First-principles data

We ran HSE06+SOC on hole carriers in iridium trifluoride [#167] and found that its Seebeck coefficient α for a doping density of 1e+18/cm³ at 600 K is 798 uV/K, its Seebeck coefficient α for a doping density of 1e+19/cm³ at 600 K is 600 uV/K, its Seebeck coefficient α for a doping density of 1e+20/cm³ at 600 K is 403 uV/K and its Seebeck coefficient α for a doping density of 1e+21/cm³ at 600 K is 217 uV/K. We ran r2SCAN+rVV10 on Bi2Se2S [R3m] (at 300 K) and found that its median group velocity of heat-carrying phonons along the direction of highest thermal conductivity is 1.2 km/s and its κ-weighted median phonon lifetime for transport along the most conductive direction is 17 ps.